According to DFT-r2SCAN, In<sub>4</sub>Eu in C2/m has a V<sub>zz</sub> at the Eu nucleus of 4.15 ×10²¹ V/m², a Eu quadrupolar asymmetry parameter η<sub>Q</sub> of 0.56, a magnitude of the Eu quadrupole coupling constant of 90.6 MHz and a position of the highest-frequency peak in the europium NQR spectrum of 25.8 MHz.